{"compound": "LaNiAl4Ge2", "space_group": "R-3m", "system": "neutral La vacancy, 32-atom cell, from the pure elements", "method": "DFT-r2SCAN", "E_f [eV]": 4.24}
{"compound": "Ca2RhPt3", "space_group": "R-3m", "system": "neutral Pt vacancy, 24-atom cell, from the pure elements", "method": "DFT-r2SCAN", "E_f [eV]": 2.63}
{"compound": "Mg3HfZr12", "space_group": "P4/mmm, tetragonal", "system": "neutral Mg on the Zr site (site 5 of 5), 32-atom cell, from the pure elements", "method": "optB88-vdW", "remark": "doubtful: it includes the strain energy of another functional's geometry", "E_f [eV]": 0.43}
{"compound": "paraelectric SbSI", "space_group": "Pnma, orthorhombic", "system": "neutral I vacancy, 24-atom cell, from the pure elements", "method": "vdW-DF3-opt1", "remark": "doubtful: it includes the strain energy of another functional's geometry", "E_f [eV]": 2.29}
{"compound": "IrAgCu2Al4", "space_group": "P3m1, trigonal", "system": "neutral Al on the Ag site, 32-atom cell, from the pure elements", "method": "PET-OMAD-S (machine-learned potential)", "E_f [eV]": 0.04}
{"compound": "RhGaSe3", "system": "neutral Se vacancy (next to 1 Ga and 3 Rh) in a sheet, 20-atom cell, from the pure elements", "method": "DFT-HSE06", "remark": "doubtful: it includes the strain energy of another functional's geometry", "E_f [eV]": 2.71}
{"compound": "MgAuCu2", "space_group": "P4/mmm, tetragonal", "system": "neutral interstitial N, 32-atom cell, from the pure elements", "method": "PET-MAD-S 1.6 (machine-learned potential)", "E_f [eV]": 0.49}
{"compound": "Sr2H2BrI", "space_group": "P4mm, tetragonal", "system": "neutral Br interstitial, 24-atom cell, from the pure elements", "method": "DFT-PBEsol", "E_f [eV]": 0.51}
{"compound": "Cd5HgTe6", "space_group": "R3, rhombohedral", "system": "neutral Cd vacancy (site 1 of 3), 24-atom cell, from the pure elements", "method": "r2SCAN+rVV10", "remark": "doubtful: it includes the strain energy of another functional's geometry", "E_f [eV]": 2.94}
{"compound": "GaB2NAs2", "space_group": "P3m1", "system": "neutral B vacancy (next to 1 N), 54-atom cell, from the pure elements", "method": "SCAN+rVV10", "remark": "doubtful: it includes the strain energy of another functional's geometry", "E_f [eV]": 2.41}
{"compound": "Ti3B2", "space_group": "P4/mbm, tetragonal", "system": "neutral B vacancy, 30-atom cell, B-rich", "method": "SevenNet-l3i5 (machine-learned potential)", "E_f [eV]": 2.75}
{"compound": "RhCu5", "space_group": "R32, rhombohedral", "system": "neutral Cu vacancy (next to 10 Cu and 2 Rh), 24-atom cell, Cu-rich", "method": "DFT (LDA)", "remark": "doubtful: it includes the strain energy of another functional's geometry", "E_f [eV]": 1.73}